Calculated properties

Crystal & Space group & System & Functional & Remark & Result \\
\hline
Sr2PbNbO6 & P4/mmm & - & LDA & - & V/N 14.5 Å^3/atom \\
tetragonal ScBi2S4I & P4/mmm, no. 123 & - & r2SCAN & - & V/N 33.6 Å^3/atom \\
ZnCuSi & P-62m & - & PBE & - & calculated density 5.954 g/cm³; ⟨d_NN⟩ 2.473 Å; unit cell dimension a 6.277 Å; length of lattice vector c 3.850 Å; mean distance d_avg of the 15 nearest atoms from the Zn site 2.942 Å \\
SrCaNb2O6 & P4/mmm & - & HSE06 & - & computed energy gap 0.00 eV \\
tetragonal Sr2VPtO6 & P4/mmm, no. 123 & - & PET-OMat-S (machine-learned potential) & - & C44 62.50 GPa \\
Al5P4Sb & Imm2 & - & PET-MAD-S 1.6 (machine-learned potential) & - & compression modulus 72 GPa \\
trigonal InAlN2 & P3m1, no. 156 & applied [1-100]–[0001] shear of +3.6% & PET-MAD-S 1.6 (machine-learned potential) & - & E(ε) − E(0) 3.269 meV atom⁻¹; τ 2.304 GPa \\
tetragonal niobium(IV) oxide (NbO2) & I41/amd, no. 141 & (001) in-plane biaxial strain of -1.5%, no out-of-plane cell relaxation & PBE+D3(BJ)-ATM & - & density of electronic states g(E) within roughly 0.2 eV on either side of the Fermi level 0.224 states/eV per atom; E(ε) − E(0) 12.41 meV atom⁻¹; average of the two in-plane principal stresses (tension taken as positive) -11.89 GPa \\
Sn2Ge2STe3 & Cm & - & revPBE & doubtful & effective mass of electrons 0.34 mₑ \\
Heusler TiCo2Sn & - & - & LDA & - & frequency of the lowest Γ-point optical mode (negative values denote imaginary frequencies) 174.6 cm⁻¹ \\
cubic Li2AgSn & Fm-3m, no. 225 & - & LDA & without LO-TO splitting & highest phonon wavenumber at q = 0 (without LO–TO splitting) 366 cm⁻¹ \\
Ga3AlAs4 & Cm & -1% biaxial strain in the (001) plane & MACE-MPA-0 (machine-learned potential) & - & E(ε) − E(0) 1.667 meV atom⁻¹; average of the two in-plane principal stresses (tension taken as positive) -1.147 GPa \\